Computed values

compound, system, method, remark, result
a-SiO2 after densification, "one H2 molecule, at one cell's bottleneck, in a ring of 8 Si and 8 O atoms, centred 1.92 Å from the nearest atom of the undisturbed glass, closest contact H to O 2.18 Å", r2SCAN on r2SCAN+rVV10 geometries, not checked against measurements; the glass is a bond-switching model, "bottleneck energy of the easiest permeation path through the glass, relative to the permeant in vacuum 0.72 eV; E_a for diffusion (highest transition state on the easiest route through the glass vs. the most stable site) 0.76 eV"
methylated silica glass (SiCOH) with three Si atoms for every two methyl groups (simulation cell Si27C18O45H54), "one Kr atom, at one cell's bottleneck, centred 2.53 Å from the nearest atom of the undisturbed glass, closest contact Kr to H 2.77 Å", r2SCAN+rVV10, not checked against measurements; the glass is a bond-switching model, "bottleneck energy of the easiest permeation path through the glass, relative to the permeant in vacuum 0.20 eV; E_a for diffusion (highest transition state on the easiest route through the glass vs. the most stable site) 0.47 eV; permeation-barrier zero-point correction ΔE_ZPE 0.01 eV"
amorphous SiOCN with 11 at.% H (Si40O40N18C10H14 model), "one NO molecule, at one cell's bottleneck, in a ring of 9 Si, 2 C, 4 N and 3 O atoms, centred 1.96 Å from the nearest atom of the undisturbed glass, closest contact N to H 2.33 Å", r2SCAN+rVV10, not checked against measurements; the glass is a bond-switching model; the search can miss sites where the gas takes an electron or reacts, "bottleneck energy of the easiest permeation path through the glass, relative to the permeant in vacuum 0.74 eV; E_a for diffusion (highest transition state on the easiest route through the glass vs. the most stable site) 1.12 eV; permeation-barrier zero-point correction ΔE_ZPE 0.05 eV"